Computed values

r2SCAN+rVV10 gives polar orthorhombic (Pca21) ZrO2 with Ce on 12.5% of the cation sites, with the dopants filling adjacent cation planes in turn, normal to the polar phase's b axis (stress-free, Zr28Ce4O64 cell) an effective coordination number of Ce of 6.9, a d_mean(Ce), bond length of 2.280 angstrom, an effective coordination number of Zr of 6.7, a d_mean(Zr), bond length of 2.149 angstrom, an effective coordination number of O of 3.4 and a d_mean(O), bond length of 2.161 angstrom.